First-principles data

HSE06-D3(BJ)//r2SCAN+rVV10 with a ωB97M-V cluster correction predicts that the etch step (*N)2SnF2 + HCl(g) → (*N)SnClF2 + *NH (HCl breaking the Sn-N back bond; once the site has reacted with 1 HF; Sn in place of the reacting Si atom; the site also has a dative bond to *NH2) on β-Si3N4(0001) surface with 6.0 NH2 groups and 6.0 NH groups per nm² (1.50 nm² cell) (remark: r2SCAN+rVV10 missed its lab check on barriers; a higher saddle may lie on the way; a lower adsorbed state, with the proton already passed, may exist; a proton is already shared or passed in the adsorbed state) has an activation barrier (from the adsorbed state) of 2.90 eV.

r2SCAN + Boltzmann transport predicts that Heusler InNi2Sc (remark: this method missed its lab check) has an electron mean free path at 295 K, as ρλ over the phonon-limited resistivity of 6.25 nm and a current-weighted electron mean free path at 295 K of 6.90 nm.

r2SCAN ΔSCF on HSE06 geometries predicts that a Si atom (bonded to 1 H at 1.68 Å and 4 Si at 2.35 to 2.51 Å; bonded to the added H; 7.8 Å into the Si from the interface) at interstitial H (charge -1; 8.8 Å into the Si from the interface) in a stack of SiO2 on Si(001) under 1.5% biaxial tension (remark: atoms' shifts narrowly missed their lab check; one small model of the interface; the frozen core made Si's shifts 12% too large in test molecules) has a core-level Si 2p binding-energy shift (relative to the mean line inside the Si without the defect) of -0.48 eV.

LAK on r2SCAN geometries gives an O atom (bonded to 1 Ga and 3 Zn; 3.17 Å from the defect) at interstitial H (charge +1; as a hydroxyl; nearest metals Ga at 2.4 Å, Zn at 2.5 Å, Zn at 2.5 Å, Zn at 2.6 Å and Zn at 2.8 Å) in amorphous gallium-zinc oxide (1:2 Ga:Zn) (remark: such values missed their lab check; a learned potential made the glass; includes a lasting rearrangement of the glass) a quadrupole coupling C_Q of ¹⁷O of 1.52 MHz.

RPBE//rev-vdW-DF2 gives the reaction hfac* + CH3CH2OH* → Hhfac* + CH3CH2O* on Cu(111) (Hhfac: hexafluoroacetylacetone (enol), hfac: hexafluoroacetylacetonate) (remark: a lower minimum lies just before the saddle) an activation barrier from the separately adsorbed reactants of 1.06 eV.

PBEsol ΔSCF on r2SCAN+rVV10 geometries predicts that a surface Si atom (bonded to 4 O, and to O of the adsorbate; 1.1 Å below the adsorbate-free surface's top heavy atom; one of 2 alike) beside intact adsorbed Hf(OMe)4 on dehydrated amorphous SiO2 with strained, exposed Si sites and 1.4 free OH/nm² (coverage 0.69 per nm²) (remark: its lab check passed, but had no case like this; one small patch, and a learned potential made the glass; the surface is metastable, as it has a lower form; at best metastable, as a reacted form is lower) has a core-level Si 2p3/2 binding energy (from the vacuum level of the adsorbate-free surface, calibrated to one measured line) of 108.92 eV and a core-level Si 2p3/2 binding-energy shift (relative to the substrate's own line) of 0.34 eV.

LAK on r2SCAN geometries predicts that a Zn atom (bonded to 4 O; 3.09 Å from the defect) at an O vacancy holding one H (charge -1; as H on metal; the missing O was bonded to 2 Ga and 1 Zn; nearest metals Ga at 1.8 Å, Ga at 1.9 Å, Zn at 2.4 Å, Zn at 3.1 Å and Zn at 3.3 Å) in low-density amorphous structure of InGaZnO4 at 5.24 grams per cubic centimetre (remark: such values missed their lab check; a learned potential made the glass; metals trap two of the electrons, and in HSE06 such forms are almost never as stable as charge +1) has a quadrupole coupling C_Q of ⁶⁷Zn of 28.5 MHz.

r2SCAN+rVV10//rev-vdW-DF2 predicts that the Ir(111) surface reaction Ir(acac)3* → Ir(CH3C(O)CC(CH3)O)(acac)2* + H* (acac: acetylacetonate) (remark: the same calculation in rev-vdW-DF2 missed its lab check) has an activation barrier from the adsorbed reactant of 0.50 eV and an energy of the transition state relative to the gas-phase reactant of -2.56 eV.

DFT-HSE06 predicts that O at an interstitial site in amorphous Ga-Zn oxide (Ga:Zn = 1:5 at. ratio) (at a site where it rests at charge 0 as a peroxide ion, with O bonded to Zn at 1.99 Å, Zn at 2.02 Å, and O bonded to Zn at 2.05 Å, Zn at 2.12 Å) (remark: a learned potential made the glass; not checked against measurements, and a related check on crystals missed; the RPA puts such levels lower in energy; one site in one model) has a transition level below conduction band (0/-2) of 1.23 eV.

r2SCAN-D4/SMD//B3LYP-D4 with no outer waters and a literature proton hydration energy gives the aqueous deprotonation reaction [VOF2(HF)(H2O)2]⁺ → [VOF3(H2O)2] + H⁺ (remark: the same calculation in ωB97M-V/SMD missed its lab check; the method's mean absolute error on like measurements is 4.0 log units) a pKa at 25 °C of -19.8.

PBEsol on rescaled r2SCAN geometries predicts that IrAl [Pm-3m] has a bulk density of states at the Fermi level of 0.194 states/(eV atom).

rev-vdW-DF2//r2SCAN+rVV10 predicts that the reaction BCl3(g) + H* → BCl2* + HCl(g) (exchange with a surface group; the two bonds swap partners) at a surface Si atom on Si(111) with hydrogen termination (1.15 nm² cell) (remark: not checked against measurements) has an adsorption energy before reaction (negative if bound) of -0.28 eV, a reaction energy (from the separated reactants to the separated products) of 0.54 eV, a reaction energy (from the separated reactants to the adsorbed products, before desorption) of 0.38 eV and a desorption energy of the gaseous product of 0.17 eV.

r2SCAN+rVV10//rev-vdW-DF2 gives the surface reaction CH2CC(ads) → CH2C(ads) + C(ads) on Ru/Si-terminated, CsCl-structured RuSi(110) (remark: the same calculation in rev-vdW-DF2 missed its lab check) an activation barrier from the adsorbed reactant of 1.40 eV.

rev-vdW-DF2//r2SCAN+rVV10 predicts that the reaction Ge (adatom) + In (top layer) → Ge (top layer) + In (adatom) (incorporation of an adatom) on bare InN(11-20) surface (1.40 nm² cell) (remark: not checked against measurements) has an incorporation energy (negative if favourable) of -1.44 eV.

DFT-HSE06 gives polar orthorhombic (Pca21) ZrO2 with Gd on 12.5% of the cation sites and Ta on 12.5% of the cation sites (stress-free, one quasi-random Zr24Gd4Ta4O64 cell) a mean static permittivity (at fixed strain) of 28.1, a static permittivity along the long axis a (at fixed strain) of 22.1, a static permittivity along b (at fixed strain) of 30.0 and a static permittivity along the polar axis c (at fixed strain) of 32.0.

DFT-PBEsol predicts that SrTiO3 (perovskite, 8 f.u.) with Al-for-Ti substitution (×1) and interstitial H (×1) (lowest arrangement found, stress-free, space group P1, pseudocubic axes a ≤ b ≤ c) (remark: the same calculation in r2SCAN+rVV10 missed its lab check; the cell is polar, so this may be a frozen ferroelectric's response; omits the quantum motion that keeps real SrTiO3 non-polar) has a soft-mode frequency along a of 109 cm-1, a soft-mode frequency along b of 110 cm-1, a soft-mode frequency along c of 30 cm-1, a soft-mode share of the ionic permittivity along a of 0.24, a soft-mode share of the ionic permittivity along b of 0.11 and a soft-mode share of the ionic permittivity along c of 0.20.

ωB97X-V predicts that the transition state of the gas-phase protolysis Ru(C2H5)Cp(CO)2 + HCOOH → Ru(C2H5)(HCOO)(CO)2 + CpH (singlet path) has a Ru-C distance (breaking bond) of 2.41 Å, a Ru-C Mayer bond order (breaking bond) of 0.72, a H-O distance (breaking bond) of 1.26 Å, a H-O Mayer bond order (breaking bond) of 0.42, a Ru-O distance (forming bond) of 2.16 Å and a Ru-O Mayer bond order (forming bond) of 0.37.

TASK gives V_O–2H complex near the interface of a-HfO2 on a-InGaZn4O7 (1.8 Å into the amorphous InGaZn4O7 from interface 1) (remark: one site in one model; one charge is only metastable; the glass itself may hold the carrier; its depth differs with its charge; the same calculation in HSE06 missed its lab check) a transition level above valence band of amorphous InGaZn4O7 (+2/+1) of 3.18 eV and a transition level above valence band of amorphous InGaZn4O7 (+2/0) of 2.57 eV.

HSE06 (partly with r2SCAN force constants) + T-matrix and Boltzmann transport predicts that interstitial Li in α-Al2O3 [R-3c] (charge +1, no free-carrier scattering, 1e20 defects/cm³) (remark: the same calculation in r2SCAN missed its lab check on dopants that give free carriers; the defect's scattering is probably a little low) has a mean phonon-defect scattering rate (2 THz) of 0.10 ns⁻¹, a mean phonon-defect scattering rate (3 THz) of 0.51 ns⁻¹, a mean phonon-defect scattering rate (4 THz) of 1.7 ns⁻¹, a mean phonon-defect scattering rate (6 THz) of 16 ns⁻¹, a mean phonon-defect scattering rate (8 THz) of 70 ns⁻¹ and a mean phonon-defect scattering rate (12 THz) of 110 ns⁻¹.

HSE06-D3//r2SCAN+rVV10 predicts that AlMe2Cl adsorbed on AlN(0001), with three F for every four top Al atoms (coverage 1.00 per nm², intact) (remark: not checked against measurements; the slab has an unscreened polarization field; at best metastable, as a reacted form is lower in r2SCAN+rVV10; a bond of the surface opens) has an adsorption energy (against half a free [AlMe2Cl]2 molecule) of -2.80 eV.

PBEsol on r2SCAN geometries predicts that vacancy-mediated tungsten diffusion in hexagonal Os [P6_3/mmc] (on Os's site, paired with a vacancy of Os) (remark: not checked against measurements) has a migration barrier (within the (001) plane) of 3.28 eV, a upper bound on the migration barrier (in all three dimensions) of 3.41 eV, a top of the highest hop in which the guest moves (above the lowest guest-vacancy pair) of 2.49 eV and a solute-vacancy binding energy (positive if they attract) of 0.02 eV.

r2SCAN on r2SCAN+rVV10 geometries gives the 3-cation-layer free-standing (0001) slab of hexagonal wurtzite ZnO (P63mc) (2×2 cell, with 1 × (O²⁻ added on the positive face and O²⁻ taken off on the negative face) per 36 Å² cell) (remark: not checked against measurements; rough, as the bare film leaves this phase) an energy change from the bare film (per pair of charges put on the faces, negative if favorable) of 2.478 eV.

DFT-PBEsol gives w-AlN:Lu with Lu at 16.7% of cation sites (stress-free, one quasi-random Al40Lu8N48 cell) (remark: not checked against measurements) a lattice constant a of 3.214 Å and a lattice constant c of 5.049 Å.

scalar-relativistic r2SCAN predicts that a single gas-phase pair of neutral F and Mg atoms (lowest electronic state found, positive if the Mg end is positive) has a dipole moment (1.5 Å apart) of 2.10 D.

PBEsol on HSE06 geometries predicts that P on N's site next to interstitial H in wurtzite GaN [P63mc] (charge 0, spin 1/2, about Cs symmetry, nucleus: P with 1 H at 1.69 Å and 4 Ga at 2.22 to 2.27 Å, part of the defect, 1.69 Å from the atom with the most spin) (remark: this charge is never the stable one; the isotropic part lacks core polarization; in a test radical the isotropic part was over 25% off the all-electron value) has an isotropic ³¹P hyperfine coupling a of 294 MHz and an axial ³¹P hyperfine coupling b (A∥ = a + 2b) of 29.8 MHz.

transition-state theory with Eckart tunneling on ωB97M-V//ωB97X-D3(BJ) predicts that the gas-phase protolysis IrCp(CO)2 + HCl → IrCl(CO)2 + CpH (remark: this method missed its lab check on rates; a lower saddle may exist) has a log10 of the reaction probability per collision (100 °C, high-pressure limit) of -23.4, a log10 of the reaction probability per collision (200 °C, high-pressure limit) of -19.4, a log10 of the reaction probability per collision (300 °C, high-pressure limit) of -16.8 and a log10 of the reaction probability per collision (400 °C, high-pressure limit) of -14.9.

DFT-PBEsol gives P42/nmc tetragonal Hf0.5Zr0.5O2, Sc on 6.25% of cation sites, compensating O vacancies on 1.56% of O sites (clamped to the polar phase's (111) plane at +2% biaxial strain, in its own lowest orientation, one quasi-random Hf15Zr15Sc2O63 cell) (remark: the same calculation in r2SCAN+rVV10 missed its lab check; the tetragonal cell is distorted, and is tetragonal only on average) a mean static permittivity (at fixed strain) of 38.5, a static permittivity normal to the film (at fixed strain, with its fourfold axis at about 55° to the film's normal) of 27.2, a lowest principal static permittivity (at fixed strain) of 21.2, a middle principal static permittivity (at fixed strain) of 33.6 and a highest principal static permittivity (at fixed strain) of 60.8.

r2SCAN+rVV10//rev-vdW-DF2 gives SiHI2 on Si-terminated tetragonal MoSi2(112) with 12.1 preadsorbed O atoms per nm² (1.24 nm² cell) (remark: the same calculation in rev-vdW-DF2 missed its lab check on clean surfaces; the surface itself rearranges; the layer has a lower arrangement that the search missed; may include a further rebuilding of the surface) a formation energy (against HI(g), SiH4(g) and H2(g)) of -2.15 eV.

PBE0-D3(BJ)/SMD//B3LYP-D4 predicts that the aqueous SiH(SiH3)2-GeH3 + OH⁻ reaction (Si–Ge cleavage, SiGe cluster model) (3 further explicit waters, etchant at 1 mol/L, an alternative to the lowest path found, direct path with no adduct) (remark: this method missed its lab check; ωB97M-V's barriers for Ge and SiGe are far above those from measured etch rates) has a Gibbs energy barrier at 25 °C (largest rise from the reactants or any minimum reached first) of 68.1 kJ/mol.

HSE06 on r2SCAN geometries predicts that an O atom (bonded to 3 In and 1 Zn; to 2 In and 2 Zn without the defect; 3.47 Å from the defect) at an O vacancy (charge 0; the missing O was bonded to 2 In and 1 Zn; nearest metals In at 1.7 Å, Zn at 2.0 Å, In at 2.2 Å, In at 3.1 Å and Zn at 3.8 Å) in amorphous indium-zinc oxide (1:1 In:Zn) (remark: such values missed their lab check; a learned potential made the glass) has a quadrupole coupling C_Q of ¹⁷O of -2.11 MHz.

DFT-r2SCAN gives an In atom (bonded to 5 O; 3.76 Å from the defect) at interstitial H (charge -1; as a hydroxyl; nearest metals Ga at 2.4 Å, Zn at 2.5 Å, Zn at 2.5 Å, In at 2.6 Å and Ga at 2.8 Å) in amorphous oxide with a metal composition of In:Ga:Zn = 1:2:1 (remark: not checked against measurements; a learned potential made the glass; metals trap two of the electrons, and in HSE06 such forms are almost never as stable as charge +1; without the cell's charged background, about 0.2 eV higher per unit of positive charge; with the core hole its sign may differ) an initial-state In 1s binding-energy shift (relative to its element's mean in the defect-free film) of -0.30 eV and an initial-state In 1s binding-energy shift (relative to the same atom without the defect) of 0.09 eV.

optB88-vdW//rev-vdW-DF2 gives the reaction RuO4* → RuO3* + O* on Ru(0001) precovered with 5.9 O per nm² (1.02 nm² cell) (remark: the same calculation in rev-vdW-DF2 missed its lab check on clean surfaces' barriers; no saddle was found on the path; the clean surface's value is doubtful) an energy of the proposed path's top less that on the clean surface, both relative to the gas of 1.13 eV.